{"compound": "S impurity at the fcc Ir Σ9 (114)[1-10] symmetric tilt GB", "system": "0.8 at/nm² of solute", "method": "GGA-PBEsol", "remark": "the same calculation in r2SCAN missed its lab check; a lower structure may exist", "segregation energy at the most favorable segregation site, referenced to the lowest-energy bulk Ir site (negative means segregation is favorable) [eV]": -1.69}
{"compound": "Zn diffusion along the coincidence interface of Ir(111) with Ti-terminated TiN(111)", "system": "matched at 16:13 surface cells, rotated by 13.9°, TiN strained by 0.8% and 0.8%", "method": "RPBE", "remark": "the same calculation in r2SCAN missed its lab check; an idealized interface; metastable, as the host can rebuild around the defect", "segregation energy relative to the most stable site in bulk Ir (negative = favourable) [eV]": -0.19}